DFT results

According to r2SCAN+rVV10, rhombohedral HgGa2I2 (R-3m) has an electron mass (in the ab plane) of 0.57 m_e and an electron mass (along c) of 0.27 m_e.
According to r2SCAN+U, orthorhombic CeGaO3 (Pnma) has an electron mass (along a) of 24 m_e.
At the DFT-r2SCAN level, tetragonal Al2WO6 (P4_2/mnm) shows an electron mass (in the ab plane) of 1.8 m_e and an electron mass (along c) of 0.56 m_e.
According to r2SCAN+rVV10, triclinic C7H7NO3 (P-1) has an electron mass (at 23° from [101]) of 2.0 m_e, an electron mass (at 6° from [10−1]) of 4.6 m_e and an electron mass (at 12° from b) of 15 m_e.
At the DFT-r2SCAN level, monoclinic NaSn(CO3)(PO4) (P2_1/m) shows an electron mass (along b) of 0.52 m_e, an electron mass (at 7° from [101]) of 0.82 m_e and an electron mass (at 21° from the normal to the bc plane) of 0.86 m_e.
According to r2SCAN+rVV10, monoclinic Na3Nd2PmTe6 (C2/m) has an electron mass (along b) of 0.39 m_e, an electron mass (along a) of 0.40 m_e and an electron mass (normal to the ab plane) of 0.56 m_e.
At the r2SCAN+rVV10 level, monoclinic C10H16ClN (P2_1) shows an electron mass (along b) of 2.1 m_e, an electron mass (at 2° from a) of 2.3 m_e and an electron mass (at 2° from the normal to the ab plane) of 9.8 m_e.
At the r2SCAN+rVV10 level, trigonal CsKPaCl6 (P-31c) shows an electron mass (along c) of 45 m_e.